{"formula": "(-111)-oriented monoclinic HfO2 after surface hydroxylation (2.3 × 10¹⁴ terminal and 2.3 × 10¹⁴ bridging OH groups/cm²)", "case": "C atom (bonded to H, O and 2 C) of intact adsorbed AlMe2(OiPr), at a coverage of 0.76/nm²", "xc": "PBEsol ΔSCF on r²SCAN+rVV10 geometries", "remark": "its lab check passed, but had no case like this", "binding energy Eb of the carbon 1s level with respect to the vacuum level of the surface without adsorbates (calibrated to one measured line) [eV]": 291.06}